Compound	System	Method	Remark	Differential reaction energy per molecule from 3.19 to 3.99 molecules/nm² (negative = favorable) [eV]
uncoated RuAl(110) substrate	ordered monolayer of the phosphonic acid C18H39O3P (R-PO(OH)2 → RPO3H* + ½ H2, R = octadecyl)	rev-vdW-DF2	not checked against measurements; r2SCAN+rVV10's magnetism here may be an artefact; a small difference, which magnifies errors	-2.9